Computed values

Compound & Symmetry & System & Functional & Remark & Result \\
\hline
a-Al$_{2}$O$_{3}$ slab with 7.2 surface OH per nm² & - & reaction O-H* + MoO2Cl2 → O-MoO2Cl* + HCl at a full inhibitor layer of tris(dimethylamino)(methyl)silane (bound by SiMe(NMe2)3 + H* → SiC5H15N2* + C2H7N; 1.8 per nm²), less one molecule per cell,, slab cell with a surface area of 1.11 nm² & r2SCAN+rVV10 & one patch of a glass that a learned potential made; other bonds change too; the slab has a lower form & atoms-in-molecules (AIM) charge of the reacting O atom at the transition state -1.27 e; atoms-in-molecules (AIM) charge of the reacting H atom at the transition state 0.52 e; atoms-in-molecules (AIM) charge of the reacting Mo atom at the transition state 2.58 e; atoms-in-molecules (AIM) charge of the reacting Cl atom at the transition state -0.61 e \\
monoclinic HfO2 & P21/c & Si on Hf's site next to interstitial H, charge -1, C1 symmetry, local vibrational mode: the 3rd highest of 6 & DFT-r2SCAN & - & modal KE fraction (O neighbour, 1.64 Å from defect Si) 0.46; kinetic energy distribution (KED) fraction for the H atom in the defect 0.30; modal KE fraction (O neighbour, 1.63 Å from defect Si) 0.12; kinetic energy distribution (KED) fraction for the Si atom in the defect 0.09 \\
splitting of surface-bound SiI$_{3}$OC(CH$_{3}$)(CHC(CH$_{3}$)(O)) into surface-bound acac and SiI$_{3}$ fragments on the CoSi$_{2}$(111) slab terminated by silicon & - & acac: acetylacetonate & optB88-vdW//rev-vdW-DF2 & not checked against measurements; a lower, chelated state may have been missed & reaction energy with each species adsorbed separately -0.62 eV \\
gaseous Nb(O)H & - & name: hydridooxoniobium & binary-encounter-Bethe (BEB) theory on Hartree-Fock orbitals with an ωB97M-V threshold & not checked against measurements; Hartree-Fock's electronic state may differ from DFT's & total electron ionization (EI) cross-section maximum 6.95 Å²; electron impact energy at maximum σ$_{ion}$ 71 eV \\